DFT results

Within r2SCAN+rVV10, an isolated tantalum adatom on the (0001) surface of ruthenium subjected to 1.5% tensile biaxial strain (remark: the program warned about an electronic state) is found to have an E_hcp − E_fcc of -0.465 eV.

One impact of a neutral 25 eV N atom on bare Si(100), with buckled dimers (p(2×2)) (incident along the normal, on a line that passes 1.79 Å from Si at the top and 0.84 Å from Si 1.4 Å below the top, slab at 0 K) was studied in r2SCAN molecular dynamics (remark: one trajectory, not a mean), where its max. N depth relative to the highest host atom (positive below, negative above) equals 3.73 Å, its projectile–Si distance of closest approach equals 1.18 Å and its energy of the most energetic Si recoil in the target equals 11.00 eV.

Within r2SCAN on HSE06 geometries, the Ti–Be complex (Ti_Si–Be_Si) in 4H-carborundum (4H polytype, charge 0, spin 1, on the hexagonal site of Si and the quasi-cubic site of Si, about Cs symmetry, nucleus: C with 4 Si at 1.89 to 1.90 Å, 3.01 Å from the atom with the most spin, mean of 2 alike) (remark: in a test radical the isotropic part was over 25% off the all-electron value) is found to have a ¹³C Fermi contact term a of 7.17 MHz and a ¹³C anisotropic hyperfine parameter b (A∥ = a + 2b) of 4.00 MHz.

splitting of W(C2H5)Br4* into co-products WBr4* and C2H5* on the (110) face of tungsten was studied in harmonic transition-state theory on RPBE//rev-vdW-DF2 (remark: only an estimate, as no saddle converged; a reactant or product has no intact minimum), where its log10 of the reverse reaction rate per site in s⁻¹ at unit coverages and 300 °C equals -1.9.